Computed values

HfTa in #221 by LDA -> V/N 18.7 Å^3/atom
Hg4Se3S in Cm by r2SCAN+D3(BJ) -> orientationally averaged effective hole mass (harmonic average) 0.711 m₀, median optical transition energy 4.362 eV, ΔE relative to the Pm configuration 0.326 meV/atom
Ga$_3$Mn$_2$ in #164, ferromagnetic by PBEsol -> DOS within ~0.4 eV of E$_F$ 0.701 states/eV per atom, spin polarisation in the vicinity of the Fermi level 19.26 %, highest spin magnetic moment among all atomic sites 1.637 μB
MoNb$_8$ in #139 by GFN1-xTB (tight binding) -> single-crystal elastic constant C44 46.04 GPa, isotropic Poisson ratio (VRH) 0.325